Compound & Symmetry & System & observed & Theory & Calculated band gap [eV] \\
\hline
BiSb3Se2Te4 & Pm & sheet, 1 layer & - & HSE06@PBE & 1.33 \\
chalcopyrite CuInS2 & I-42d & (110) surface, 7.9 Å film & bulk CuInS2 (I-42d): band gap = 1.56 eV & HSE06 & 1.67 \\